{"compound": "WSi2", "space_group": "I4/mmm", "system": "Mo_i migration", "method": "r2SCAN", "remark": "not checked against measurements; may not be converged with the cell's size", "dissolution energy of Mo at the rate-limiting saddle point (reference: bulk molybdenum) [eV]": 9.71}
{"compound": "Ta", "space_group": "P4_2/mnm", "system": "Cu_i migration", "method": "r2SCAN", "remark": "not checked against measurements", "dissolution energy of Cu at the rate-limiting saddle point (reference: bulk copper) [eV]": 3.38}
{"compound": "MoSi2", "space_group": "I4/mmm", "system": "Ge migration by the interstitial mechanism", "method": "r2SCAN", "remark": "not checked against measurements; may not be converged with the cell's size; a lower, disordered structure isn't counted", "dissolution energy of Ge at the rate-limiting saddle point (reference: bulk germanium) [eV]": 6.89}
{"compound": "TiB2", "space_group": "P6/mmm", "system": "Cu_i migration", "method": "PBEsol on r2SCAN geometries", "remark": "not checked against measurements; may not be converged with the cell's size", "dissolution energy of Cu at the rate-limiting saddle point (reference: bulk copper) [eV]": 8.98}